Ru2Ni2CuAl5 (P2/m) (+1.2% uniaxial strain along [001]) was studied in rev-vdW-DF2, where its calculated band gap equals 0.00 eV.
Al1 As2 In2 Sb1 (P3m1, No. 156) (-1.6% biaxial strain parallel to (0001)) was studied in PBE, where its calculated band gap equals 0.00 eV.
Measurements on Ti0.5Hf0.5O2 (orthorhombic, Pbcn) find an optical gap of 3.42 eV (nanostructure, nanocrystalline sputtered film, allowed indirect transition, optical transmission). ordered Ti₀.₅Hf₀.₅O₂ (Cmmm, No. 65) (constrained to the SnHfO₄ lattice) was studied in GW (G0W0 from PBE), where its calculated band gap equals 3.33 eV.
Be1 La2 Sb2 Te1 (P-6m2, No. 187) was studied in HSE06, where its calculated band gap equals 1.23 eV.
Co3 Rh1 (R-3m, No. 166) was studied in vdW-DF-cx, where its calculated band gap equals 0.00 eV.
In experiments on Pd2 Si1 (P-62m) at ambient pressure, the band gap is 0 eV (a metal, no gap). Within PBEsol, Pd2 Si1 (Pnnm, No. 58) (under 5 GPa) is found to have a calculated band gap of 0.00 eV.
Co1 Ge2 Mn2 Ni1 (P-6m2, No. 187) (-1.5% biaxial strain parallel to (0001)) was studied in LDA, where its calculated band gap equals 0.00 eV.
Ge1 O2 Pb1 (P4/nmm, No. 129) was studied in HSE03, where its calculated band gap equals 1.97 eV.
Fe2 O6 Pb1 Ti1 (R3, No. 146) was studied in PBE+U, where its calculated band gap equals 1.56 eV.
Experimentally, PbF2 (Fm-3m) has a band gap of 5.0 eV (cubic). PbF2 (Fm-3m) was studied in PW91, where its calculated band gap equals 4.37 eV.
Measurements on TiRu (B2, Pm-3m) at ambient pressure find a band gap of 0 eV (a metal, no gap). Within r2SCAN, CsCl-type TiRu (under 5 GPa) is found to have a calculated band gap of 0.00 eV.
CdZn2S3 (R3) was studied in PBE, where its calculated band gap equals 1.57 eV.
In1 N8 Sc4 Y3 (Pm, No. 6) (under 6 GPa) was studied in PBEsol, where its calculated band gap equals 0.39 eV.
Hg3 Se1 Te2 (P3m1, No. 156) (ε_[0001] = -3.6%, uniaxial) was studied in PBEsol, where its calculated band gap equals 0.00 eV.
Within r2SCAN, As2 B3 Ga1 N2 (Pmm2, No. 25) is found to have a calculated band gap of 0.41 eV.
Within PBEsol, Ag2 Nb8 O21 (C2/m, No. 12) is found to have a calculated band gap of 1.70 eV.
Within revTPSS, Pd2Cu2InGa (P-6m2) is found to have a calculated band gap of 0.00 eV.
Hg5S3Se2 (R3m) (on the lattice of Cd5S3Se2) was studied in LDA, where its calculated band gap equals 0.00 eV.
Experimentally, VB (Cmcm) has a band gap of 0 eV (metallic, no gap). Within r2SCAN, VB (Fm-3m) is found to have a calculated band gap of 0.00 eV.
Lu2YSc3O9 (P3m1) was studied in HSE06, where its calculated band gap equals 5.13 eV.
Mo1 O6 Te1 (I4/m, No. 87) was studied in HSE06, where its calculated band gap equals 1.94 eV.
Within PBE, Al2 La1 O6 Y1 (R32, No. 155) ((0001) in-plane biaxial strain of +1%, no out-of-plane cell relaxation) is found to have a calculated band gap of 4.51 eV.
α-CdSO4 (Pmn21) (+3% biaxial strain in the (100) plane) was studied in HSE06@PBE, where its calculated band gap equals 4.85 eV.
Within HSE06@PBE, Be2ZnF6 (C222) (+1.6% biaxial strain in the (001) plane) is found to have a calculated band gap of 8.40 eV.